lanthanum monogermanide (LaGe) (Pnma, No. 62) was studied in r²SCAN+SOC, where its mean density of states in a window of roughly ±0.2 eV centred on EF equals 0.768 states/eV per atom.

LiKMoSe4 (I-4) was studied in r²SCAN, where its density ρ equals 2.883 g/cm3, its mean distance to the closest neighbouring atom equals 2.489 angstrom, its lattice constant a equals 7.151 angstrom, its c equals 10.31 angstrom and its average of the 4 shortest interatomic distances from the K site equals 3.283 angstrom.

Within BEEF-vdW, Sc3TiSn2N2 (P3m1) is found to have an E_form of -1.2 eV atom⁻¹.

TaWMoAs3 (R3, No. 146) was studied in HSE06, where its calculated band-gap energy equals 0.0 eV.